Simulation summary

[GGA-PBEsol] α-cristobalite SiO₂(101) with a single-silanol density of 4.9 nm⁻², band of the umbrella of CH3 bonded to Si (3 modes per cell) at the reacting site after the step O-H* + SiMe3(NMe2) → O-SiMe3* + HNMe2, cell covering 1.6 square nanometres (remark: not checked against measurements; the product may have lower forms): infrared intensity (per cell, field normal to the surface) = 20 km/mol